Simulation summary

We ran DFT-PBE on a neutral vacant silicon site (site 2 of 2) in SnSi2Ge3 in P3m1, #156 (periodic cell with 24 atoms) and found that its D(E) averaged from about 0.4 eV below to about 0.4 eV above E_F is 0.237 states/eV per atom. When bismuth on the sulfur site (site 1 of 2) in ZnPS3 in C2/m, #12 (1/18 substitution) is calculated with rev-vdW-DF2, the unit-cell edge length a is 5.996 Å, the b-axis length is 10.47 Å, the unit-cell parameter c is 6.832 Å, the average distance from the impurity site to its closest neighbour is 2.682 Å and the relative variation of the volume per atom is 3.543 %. We ran PET-OMat-S (machine-learned potential) on TaNbC in P3m1, #156 and found that its C44 is 77.23 GPa. When RuPdSi4 in R-3m, #166 is calculated with DFT-PBE (remark: doubtful), the D(E) averaged from about 0.4 eV below to about 0.4 eV above E_F is 0.363 states/eV per atom. When the Ga4AlBi5 (100) surface in Imm2, #44 (film thickness 4.5 Å) is calculated with DFT-PBEsol, the computed minimum direct band gap is 1.004 eV. When the (110) surface of zinc-blende CdTe in F-43m (9.2 Å film) is calculated with PBEsol+D3, the computed minimum direct band gap is 1.619 eV. As measured, bulk CdTe (zinc blende, F-43m) has a band gap of 1.5 eV. We ran DFT-PBEsol on the neutral hydrogen interstitial in vacancy-ordered double perovskite Cs2SnCl6 (periodic cell with 36 atoms) and found that its greatest distance moved by any host atom is 0.590 Å. We ran DFT-PBE on Sr2AlIn3S8 in Pm, #6 and found that its average nearest-neighbor distance around In (CN = 4) is 2.507 Å and its average nearest-neighbor distance around Al (CN = 4) is 2.299 Å. We ran SevenNet-0 (machine-learned potential) on a neutral vacant indium site (next to 1 As and 3 P) in In2PAs in R3m, #160 (28 atoms per supercell, pure elements as reference) and found that its formation energy is 2.13 eV. We ran DFT (LDA) on the Sn3CGe2 (11-20) surface in P3m1, #156 (film thickness 6.1 Å) and found that its computed band gap is 0.00 eV. We ran DFT-PBEsol on a (100) film of Cu3Si (thickness ~7 Å, Zn replacing the outermost Cu atoms) and found that its mean distance to the closest neighbouring atom is 2.490 Å, its geometric thickness (center to center of the outermost atoms) is 6.039 Å and its distance from a substituted site to the nearest host atom in the film is 2.551 Å. We ran DFT-PBE on a neutral vacant phosphorus site (site 2 of 2) in Al4P3As in P-4m2, #115 (+1.5% biaxial strain in the (001) plane, 32-atom supercell) and found that its largest on-site spin moment is 0.050 μ_B. We ran DFT-PBE on the Ta3CN2 (010) surface in Ama2, #40 (film thickness 9.1 Å) and found that its surface energy γ is 3.37 J/m2. We ran DFT-PBEsol on CdMg3Zn2O6 in P1 and found that its atomic volume is 12.5 Å³/atom. We ran HSEsol on the CuPt-ordered GaAlAs2 (11-20) surface in R3m, #160 (film thickness 10.2 Å) and found that its ionization potential (IP) is 5.61 eV. When WP in P-6m2, #187 is calculated with revPBE (remark: doubtful: it includes the strain energy of another functional's geometry), the ΔH_f is -0.34 eV atom⁻¹.